First-principles data

clean MgO(100), ordered monolayer of the amine C12H27N (R-NH2 → RNH2*, R = dodecyl), 3.25 molecules/nm², 2 per cell by BEEF-vdW on rev-vdW-DF2 geometries (remark: not checked against measurements) → average reaction energy per adsorbate (uncoated surface and gas as reference, negative = favourable) -1.20 eV
an O vacancy with added Se near the interface of amorphous SiO2 on amorphous InGaZnO4, 0.8 Å into the amorphous InGaZnO4 from interface 1 by HSE06 (remark: one site in one model) → total spin magnetization in charge state +2 0.00 μB, shortest bond length of the Se atom, to O, charge state +2 1.866 Å, IAO charge of the Se atom, charge state +2 0.26 e